First-principles data

crystal  case  functional  remark  result
sapphire (alumina)  Cu(i)-C(O), charge +1, spin 1, about C1 symmetry, nucleus: O with 4 Al at 1.92 to 2.07 Å and 1 Cu at 2.10 Å, 2.8 Å from the atom with the most spin  HSE  -  spin-up minus spin-down p occupation in the atom's PAW sphere 0.046 electrons
an extra Pt atom in amorphous Ti38B25N37  relaxed from the largest voids, mean over sites  r²SCAN  not checked against measurements; a learned potential made the glass  dissolution energy relative to bulk Pt 0.50 eV
amorphous In-Ga-Zn-O (In:Ga:Zn = 2:1:3)  O atom (neighbours Zn at 1.93 Å (which has 4 O), Zn at 1.96 Å (4 O), Zn at 2.00 Å (4 O), In at 2.29 Å (5 O); 2.48 Å from the defect) at an O vacancy (charge +2; the missing O was bonded to 1 In, 1 Ga and 2 Zn; nearest metals Zn at 2.1 Å, Zn at 2.1 Å, In at 2.4 Å, Ga at 2.6 Å and In at 3.0 Å), broadened by 1 eV, energy scale aligned to the experimental peak of ZnO  r2SCAN with a full core hole  not checked against measurements; a learned potential made the glass  oxygen K-edge photoabsorption cross section at peak 1 of 2 1.14 Mb; O K-edge XAS peak cross-section (peak 2 of 2) 0.56 Mb
regular Si atom (as a self-trapping site) near the interface of HfO2/SiO2 on Si(001)  in HfO2 (amorphous), distance 0.2 Å to the first SiO2–HfO2 boundary, interface 2, site with 4-fold oxygen coordination  HSE  one site in one model; shallow levels aren't counted  stable charge state throughout the Si band gap 0.00 e